Computed values

compound; space group; case; functional; remark; result
second TS in the aqueous Al-O bond-breaking reaction between H2SO4 and the Al(OH)2(H2O)-OAl(OH)2(H2O) cluster model of Al2O3; -; "3 further explicit waters, etchant at 1 mol/L, its parts already together, a path on which the metal first binds the new group; at this point: Al-O breaks and 2 H transfers"; ωB97M-V/SMD//B3LYP-D4; -; "Al-O Wiberg bond order (bond to the leaving group) 0.24; intrinsic atomic orbital charge on the central Al 1.45 e; intrinsic atomic orbital charge on the leaving O -0.76 e"
Mo((CH3)3CNH2)((CH3)3CN)N adsorbed on Mo/N-terminated β-Mo2N(001); -; -; RPBE//rev-vdW-DF2; the same calculation in rev-vdW-DF2 missed its lab check; formation energy (against Mo(s), CH4(g), NH3(g) and H2(g)) 7.13 eV
rhombohedral LiTaO3; R3c; LiNbO3-type structure, in hydrostatic tension; PBEsol; not checked against measurements; "ideal hydrostatic tensile strength (first peak of the true stress) 9.55 GPa; engineering mean linear strain at the peak stress 5 %"
clean (0001) facet of Ru; -; "methoxo(methyl)bis(methylcyclopentadienyl)hafnium adsorbed on a full inhibitor layer of butylphosphonic acid (bound by BuPO3H2 → PC4H10O3* + ½ H2; 5.7 per nm²), less one molecule per cell,, 1.57 nm² cell, gas at 10 Pa"; transition-state theory on optB88-vdW//r2SCAN+rVV10; "not checked against measurements; the reference layer relaxed to a lower form; with estimated vibrations"; log10 of the equilibrium fractional coverage by the intact molecule, ignoring reactions (250 °C) -5.3
unsupported 8-cation-layer (011) slab cleaved from ferroelectric o-ZrO2 (Pca21); -; polar axis c, with 1 HCl taken up on each face per 38 Å² cell; r2SCAN+rVV10; "not checked against measurements; it may have no barrier to the lower form; only metastable"; "mean bond length of OH bound to 2 cations (at the polarization's negative face) 2.20 Å; mean Bader charge of OH bound to 2 cations (at the polarization's negative face) -0.70 e"
2H-WS2; P63/mmc; Au substitutional on W, in the growth that favours it most, with chemical potentials relative to the elements of -0.18 eV for Au and -2.74 eV for W; r2SCAN+rVV10 with HSE06 band edges; not checked against measurements; "formation energy with Fermi level at valence band top (charge +1) 4.32 eV; formation energy with Fermi level at valence band top (charge 0) 4.46 eV; formation energy with Fermi level at valence band top (charge -1) 5.08 eV; formation energy with Fermi level in mid gap 4.29 eV"
freestanding GaTe monolayer with one Ga vacancy; -; -; rev-vdW-DF2; such values missed their lab check; "transition level above valence band (+1/0) -0.18 eV; transition level below conduction band (+1/0) 1.63 eV; transition level relative to the vacuum level (+1/0) -5.68 eV; transition level above valence band (0/-1) 0.63 eV; transition level below conduction band (0/-1) 0.83 eV; transition level relative to the vacuum level (0/-1) -4.87 eV"
hexagonal Ti5Si3; P63/mcm; Ta interstitial; r²SCAN; "not checked against measurements; it pushes an atom of Ti off its site"; solution energy (against bulk Ta) 3.05 eV
dissociation of adsorbed NH3 into NH2* and H* on Si-terminated NbSi2(10-12); -; -; harmonic transition-state theory on rev-vdW-DF2; this method missed its lab check on barriers; "log10 of the forward rate constant in s⁻¹ (200 °C) 3.6; log10 of the forward rate constant in s⁻¹ (300 °C) 5.2; log10 of the forward rate constant in s⁻¹ (400 °C) 6.3; log10 of the backward rate constant in s⁻¹ (300 °C, per site at unit coverages) -2.5; log10 of the reaction probability per collision from the gas (300 °C) -3.6"
amorphous-phase InGaZnO4; -; "O atom (neighbours Ga at 1.93 Å (which has 4 O), Zn at 2.01 Å (5 O), Zn at 2.06 Å (4 O), In at 2.23 Å (6 O); 3.59 Å from the defect) at an O vacancy (charge +2; the missing O was bonded to 1 In and 3 Zn; nearest metals Zn at 2.0 Å, In at 2.2 Å, Zn at 2.4 Å, Zn at 2.7 Å and Zn at 3.3 Å)"; r2SCAN ΔSCF; "not checked against measurements; a learned potential made the glass; includes a lasting rearrangement of the glass; without the cell's charged background, about 0.2 eV higher per unit of positive charge"; core-level O 1s binding-energy shift (relative to its element's mean in the defect-free film) 0.35 eV
Pd substituting for S in free-standing monolayer 1T-SnS2; -; -; rev-vdW-DF2; such values missed their lab check; "transition level above valence band (+1/0) 0.17 eV; transition level below conduction band (+1/0) 1.32 eV; transition level relative to the vacuum level (+1/0) -6.78 eV"
a-SiO2 slab with 4.1 surface OH per nm²; -; "reaction C6H4N3* + H* → benzotriazole at a full inhibitor layer of benzotriazole (bound by benzotriazole + OH* → C6H4N3* + H2O; 2.1 per nm²), 1.45 nm² cell"; optB88-vdW//r2SCAN+rVV10; "r2SCAN+rVV10 missed its lab check on layers' densities and losses; one patch of a glass that a learned potential made; the saddle covers only part of the step; the slab has a lower form"; activation barrier 1.80 eV
amorphous Ga-Zn-O with Ga:Zn = 1:2; -; "O atom (neighbours Zn at 1.87 Å (which has 4 O), Zn at 1.89 Å (4 O), Zn at 2.01 Å (3 O), Zn at 2.16 Å (4 O); 2.58 Å from the defect) at an O vacancy holding one H (charge -1; as H on metal; the missing O was bonded to 2 Ga and 1 Zn; nearest metals Ga at 1.6 Å, Ga at 1.7 Å, Zn at 2.1 Å, Zn at 2.6 Å and Zn at 3.5 Å)"; r2SCAN ΔSCF; "not checked against measurements; a learned potential made the glass; metals trap two of the electrons, and in HSE06 such forms are almost never as stable as charge +1; without the cell's charged background, about 0.2 eV higher per unit of positive charge"; core-level O 1s binding-energy shift (relative to its element's mean in the defect-free film) -0.45 eV
SiH3 on Ni/Si-terminated NiSi(111) with preadsorbed acac (1.9 nm⁻²); -; 1.54 nm² cell, acac: acetylacetonate; r2SCAN+rVV10//rev-vdW-DF2; the same calculation in rev-vdW-DF2 missed its lab check on clean surfaces; formation energy (against SiH4(g) and H2(g)) -0.86 eV
individual N atom on a defect-free, free-standing trigonal prismatic (1H) WS2 monolayer; -; -; rev-vdW-DF2 on r2SCAN+rVV10 geometries; "r2SCAN+rVV10 missed the one such barrier measured; bonds of the sheet break open; partly strain, at r2SCAN+rVV10's lattice constant"; "energy relative to the free atom (at the transition state for passing through) -0.06 eV; energy relative to ½ N2 (at the transition state for passing through) 5.06 eV"
SiC on the Al/Co-terminated (110) surface of CoAl; -; -; r2SCAN+rVV10//rev-vdW-DF2; "the same calculation in rev-vdW-DF2 missed its lab check; the slab's lower magnetic state isn't used"; formation energy (against CH4(g), SiH4(g) and H2(g)) 1.67 eV